{"formula": "Sc-Ga-Al compound ScGa3Al2", "sg": "P4mm", "xc": "r²SCAN, from the optical spectrum", "free-carrier plasma frequency ωp [eV]": 5.62}
{"formula": "3R-WSe2", "sg": "R3m", "xc": "r²SCAN+D4", "electron density-of-states effective mass [m_e]": 1.85, "minimum CB to CB+1 separation ΔE_min around the CBM [eV]": 0.92, "smallest principal value of the conduction-band effective mass tensor [m_e]": 0.51, "electron effective mass in the heaviest direction [m_e]": 0.61, "energy separation to the next conduction band at the CBM [eV]": 1.10, "valence-band DOS effective mass [m_e]": 0.85}
{"formula": "Ba-Cd compound Ba2Cd", "sg": "I4/mmm", "xc": "r2SCAN", "ρph(300 K) along the most conductive axis [micro-ohm cm]": 37.36, "ratio of the largest to the smallest principal resistivity": 1.21, "Ziman resistivity ρe-ph at T = 77 K (r²SCAN) [micro-ohm cm]": 9.25, "temperature coefficient of resistivity (TCR) due to electron-phonon scattering at room temperature, calculated with r2SCAN [% per K]": 0.34, "r2SCAN Drude scattering time τ at room temperature [fs]": 10.5, "Drude plasma frequency calculated with r2SCAN [eV]": 3.43}
{"formula": "CaLaN2H", "sg": "R3m", "xc": "PBEsol", "volume [Å3/atom]": 13.9}